Computed values

At the r2SCAN meta-GGA level, Ge4PdRh3Sr2 (P-4m2, tetragonal) shows a plasma frequency of 3.81 eV, a rms Fermi velocity of 3.63 ×10⁵ m/s, a resistivity times mean free path of 13.5 ×10⁻¹⁶ Ω m², a lowest plasma frequency of 2.11 eV, a highest plasma frequency of 4.42 eV and a resistivity times mean free path along best axis of 10.2 ×10⁻¹⁶ Ω m².
According to r2SCAN meta-GGA, C3Sn4Y10 (I4/mmm, tetragonal) has a plasma frequency of 1.95 eV, a rms Fermi velocity of 3.06 ×10⁵ m/s, a resistivity times mean free path of 41.4 ×10⁻¹⁶ Ω m², a lowest plasma frequency of 1.11 eV, a highest plasma frequency of 2.25 eV and a resistivity times mean free path along best axis of 31.0 ×10⁻¹⁶ Ω m².
According to r2SCAN meta-GGA, Ga3La2Pt4Sb (P-4m2, tetragonal) has a plasma frequency of 4.16 eV, a rms Fermi velocity of 5.17 ×10⁵ m/s, a resistivity times mean free path of 15.4 ×10⁻¹⁶ Ω m², a lowest plasma frequency of 1.88 eV, a highest plasma frequency of 4.92 eV and a resistivity times mean free path along best axis of 11.1 ×10⁻¹⁶ Ω m².
At the r2SCAN meta-GGA level, AlCaIr (Pbcm, orthorhombic) shows a plasma frequency of 3.19 eV, a rms Fermi velocity of 4.60 ×10⁵ m/s, a resistivity times mean free path of 23.6 ×10⁻¹⁶ Ω m², a lowest plasma frequency of 1.87 eV, a highest plasma frequency of 3.95 eV and a resistivity times mean free path along best axis of 16.8 ×10⁻¹⁶ Ω m².